First-principles data

According to GGA-PBEsol, tetragonal Re2GaCsO6 (space group P4/mmm) (+3.38% shear deformation between [100] and [001]) (remark: doubtful: the run may have ended in a false, metastable or unconverged electronic or spin state) has a net magnetization of 0.01 μ_B/atom.